Computed values

NaSnF2I (P2_1/m) by hybrid DFT (HSE06) -> mean distance from the I site to its 9 nearest neighbours 3.506 Å